Computed values

compound & symmetry & functional & result \\
\hline
Ti6CrNi5 & Cmmm & hybrid DFT (HSE06) & E$_{form}$ -0.2 eV/atom \\
tetragonal CaTiIrAl & P$\bar{4}$2m & DFT (r2SCAN) & ΔE relative to the F$\bar{4}$3m configuration 76.25 meV/atom \\